DFT results

At the DFT (r2SCAN) level, inverse perovskite OPbYb3 shows a mean Yb Bader volume of 17.7 Å³, a mean Pb Bader volume of 43.7 Å³ and a mean O Bader volume of 13.1 Å³.

At the r2SCAN+rVV10 level, C10H16N6S in P-1 shows a mean C Bader volume of 8.3 Å³, a mean H Bader volume of 6.1 Å³, a mean N Bader volume of 12.7 Å³ and a mean S Bader volume of 29.3 Å³.

According to r2SCAN+rVV10, C13H7CdNO5 in P-1 has a mean N Bader volume of 11.7 Å³, a mean H Bader volume of 5.8 Å³, a mean Cd Bader volume of 15.2 Å³, a mean C Bader volume of 9.2 Å³ and a mean O Bader volume of 15.9 Å³.

At the DFT (r2SCAN) level, K4Rh3IrO8 in R-3m shows a mean K Bader volume of 15.9 Å³, a mean Rh Bader volume of 12.9 Å³, a mean Ir Bader volume of 14.4 Å³ and a mean O Bader volume of 10.7 Å³.

According to DFT (r2SCAN), Li2ZnH4 in Pnma has a mean Li Bader volume of 3.7 Å³, a mean Zn Bader volume of 14.9 Å³ and a mean H Bader volume of 11.1 Å³.

At the DFT (r2SCAN) level, TaVW6 in P4/mmm shows a mean Ta Bader volume of 13.7 Å³, a mean V Bader volume of 10.2 Å³ and a mean W Bader volume of 17.0 Å³.

According to DFT (r2SCAN), CHf4S5 in C2/m has a mean Hf Bader volume of 12.2 Å³, a mean C Bader volume of 15.7 Å³ and a mean S Bader volume of 24.7 Å³.

According to DFT (r2SCAN), Ca6Cu2Si7 in C2/m has a mean Ca Bader volume of 14.3 Å³, a mean Cu Bader volume of 15.7 Å³ and a mean Si Bader volume of 28.1 Å³.